First-principles data

crystal	system	functional	remark	thermochemical threshold energy at 0 K [eV]
F⁺ fragment ion production via e⁻ + SiF₂Cl → SiFCl + F⁺ + 2e⁻ in the gas phase	-	CCSD(T)//ωB97X-D3(BJ)	not checked against measurements	21.91
gas-phase ion-pair formation e⁻ + WCp(CO)2(NO) → WCp(CO)(NO)⁻ + CO⁺ + e⁻	-	ωB97M-V//ωB97X-D3(BJ)	not checked against measurements	15.10
Br atom elimination from SeBr₄ upon gas-phase electron capture to leave the SeBr₃⁻ anion	-	B2GP-PLYP-D3(BJ)//ωB97X-D3(BJ)	not checked against measurements	-2.66
gas-phase dissociative electron attachment e⁻ + AlCl2(dmae) → AlCl(dmae)⁻ + Cl	dmae: 2-dimethylaminoethoxo	ωB97M-V//ωB97X-D3(BJ)	not checked against measurements	4.33
gas-phase dissociative ionization e⁻ + NEt3 → NEt2 + C2H5⁺ + 2 e⁻	parent molecule: triethylamine	ωB97M-V//ωB97X-D3(BJ)	-	11.12
electron-induced heterolytic cleavage MoO₃ → MoO₂⁺ + O⁻ in the gas phase	-	r2SCAN-D4//ωB97X-D3(BJ)	not checked against measurements	13.23
the gas-phase dissociative electron attachment e⁻ + AsO2H → As(O)H + O⁻	-	B2GP-PLYP-D3(BJ)//ωB97X-D3(BJ)	not checked against measurements	2.21
the gas-phase dissociative electron attachment e⁻ + AsMe2(iPr) → AsMe2 + iPr⁻	-	PBE0-D3(BJ)//ωB97X-D3(BJ)	not checked against measurements	2.83
the gas-phase dissociative electron attachment e⁻ + C2F5Cl → C2F5 + Cl⁻	parent molecule: chloropentafluoroethane	r2SCAN-D4//ωB97X-D3(BJ)	not checked against measurements	-0.08
Cl atom elimination from SeO₂Cl₂ upon gas-phase electron capture to leave the SeO₂Cl⁻ anion	-	PBE0-D3(BJ)//ωB97X-D3(BJ)	not checked against measurements	-2.35
gas-phase dissociative ionization e⁻ + HfCl4(OMe2) → HfCl3(OMe2) + Cl⁺ + 2 e⁻	-	PBE0-D3(BJ)//ωB97X-D3(BJ)	not checked against measurements	18.04
the gas-phase dissociative electron attachment e⁻ + Ge(SiCl3)Cl3 → GeCl3 + SiCl3⁻	-	r2SCAN-D4//ωB97X-D3(BJ)	not checked against measurements	-0.02
gas-phase ion-pair formation e⁻ + Ti(MeCp)Cl3 → Ti(MeCp)Cl2⁺ + Cl⁻ + e⁻	-	B2GP-PLYP-D3(BJ)//ωB97X-D3(BJ)	not checked against measurements	7.71
gas-phase dissociative electron attachment e⁻ + Hdmamp → dmamp + H⁻	parent molecule: 1-dimethylamino-2-methyl-2-propanol, dmamp: 1-dimethylamino-2-methyl-2-propoxyl radical	r2SCAN-D4//ωB97X-D3(BJ)	not checked against measurements	3.37
gas-phase reaction e + Sb(CF₃) → CF₃⁺ + Sb + 2e	-	CCSD(T)//ωB97X-D3(BJ)	not checked against measurements	11.00
electron-induced heterolytic cleavage SbHCl → SbH⁺ + Cl⁻ in the gas phase	-	ωB97M-V//ωB97X-D3(BJ)	not checked against measurements	8.15
gas-phase ion-pair formation e⁻ + isoprene → CH3C(CH2)CCH2⁺ + H⁻ + e⁻	parent molecule: 2-methyl-1,3-butadiene	CCSD(T)//ωB97X-D3(BJ)	not checked against measurements	10.95
gas-phase dissociative electron attachment e⁻ + RhCp(NMe3) → Rh(NMe3) + Cp⁻	-	B2GP-PLYP-D3(BJ)//ωB97X-D3(BJ)	not checked against measurements	1.65
gas-phase dissociative ionization e⁻ + nPrNH2 → CH3CH2CHNH2 + H⁺ + 2 e⁻	parent molecule: propylamine	PBE0-D3(BJ)//ωB97X-D3(BJ)	-	17.32
the gas-phase dissociative electron attachment e⁻ + SbOBr3 → SbBr3⁻ + O	-	PBE0-D3(BJ)//ωB97X-D3(BJ)	not checked against measurements	0.21
gas-phase ion-pair formation e⁻ + TiCpH → TiH⁺ + Cp⁻ + e⁻	-	CCSD(T)//ωB97X-D3(BJ)	not checked against measurements	9.45
reaction IrF(CO)₃(g) + e⁻ → IrF(CO)₂(g) + CO⁺(g) + 2e⁻	-	r2SCAN-D4//ωB97X-D3(BJ)	not checked against measurements	15.33
gas-phase dissociative ionization e⁻ + InH2(NMe2) → InH(NMe2)⁺ + H + 2 e⁻	-	CCSD(T)//ωB97X-D3(BJ)	not checked against measurements	9.55
the gas-phase dissociative ionization e⁻ + Co(CO)2(NO)(N2) → Co(CO)2(NO)⁺ + N2 + 2 e⁻	-	r2SCAN-D4//ωB97X-D3(BJ)	not checked against measurements	8.93